{"compound": "a-InGaZnO4 (6.9 OH/nm²)", "system": "surface Ga atom (bonded to 5 O, and to Cl of the adsorbate; 1.8 Å below the adsorbate-free surface's top heavy atom) beside intact adsorbed MoO2Cl2, coverage 0.86 per nm²", "method": "PBEsol ΔSCF on r2SCAN+rVV10 geometries", "remark": "its lab check passed, but had no case like this; one small patch, and a learned potential made the glass; the surface is metastable, as it has a lower form; partly dissociated, with a bond stretched by over 18%; its calibration, in a metal, may not carry over; at best metastable, as a reacted form is lower; a bond of the surface opens", "Ga 2p3/2 binding energy (referenced to the vacuum level of the adsorbate-free surface, calibrated to one measured line) [eV]": 1122.19}